compound; case; functional; remark; ¹⁷O isotropic hyperfine coupling constant [MHz]; smallest-magnitude ¹⁷O A-tensor principal component [MHz]; ¹⁷O hyperfine principal value (intermediate in magnitude) [MHz]; largest-magnitude principal component of the oxygen-17 hyperfine interaction [MHz]
amorphous InGaZnO₄ (a-InGaZnO₄); "O atom (neighbours Zn at 2.02 Å (which has 4 O), In at 2.15 Å (4 O), In at 2.27 Å (6 O), In at 2.32 Å (3 O); 4.35 Å from the defect) at an O vacancy holding one H (charge 0; as H on metal; the missing O was bonded to 3 In and 1 Zn; nearest metals Zn at 1.8 Å, In at 2.2 Å, In at 2.4 Å, In at 2.4 Å and Ga at 3.7 Å)"; DFT (r2SCAN); "not checked against measurements; a learned potential made the glass; it may ionize in a larger cell; this form is never the stable one in HSE06"; -82.0; -74.0; -74.0; -98.0